Computed values

Q: What does r2SCAN give for a self-trapped hole (STH) in BiSc(BO3)2 (R-3)?
A: The E_trap is 0.49 eV, the height of the level above the top of the valence band is 1.33 eV and the lattice deformation energy is 0.84 eV.

Q: What does r2SCAN give for a self-trapped hole (STH) in In2MoO6 (P42/mnm)?
A: The E_trap is 0.56 eV, the height of the level above the top of the valence band is 1.57 eV, the lattice deformation energy is 1.01 eV and the barrier height for site-to-site hopping is 0.38 eV.

Q: What does r2SCAN give for a self-trapped electron polaron in Ba3(BO3)As (P63/mmc) (remark: no self-trapped carrier was found)?
A: The E_trap is 0.00 eV.

Task: estimate the r²SCAN+rVV10 result for a self-trapped hole (STH) in SrAu2SnSe4 (I222) (remark: no self-trapped carrier was found).
Answer: E_trap 0.00 eV